{"compound": "TaN", "space_group": "P-6m2", "system": "cleavage through a sheet of Cr on Ta sites in the (10-10) plane, WC-type structure, 2.95 Cr per nm² or 1 per 4 primitive cells of the plane, neutral cell, cut between atomic planes 1.70 Å apart, with N outermost on one side and Ta on the other", "method": "r²SCAN+rVV10 on r²SCAN geometries", "remark": "not checked against measurements; r2SCAN probably overstates the clean faces' magnetism", "change in the work of rigid separation from the pure host value, per chromium atom [eV]": -2.30, "maximum traction under rigid separation (estimated at the r2SCAN peak-traction opening) [GPa]": 52.8, "relative change in peak traction compared with the pure crystal, estimated at the r2SCAN peak opening [%]": -18.7}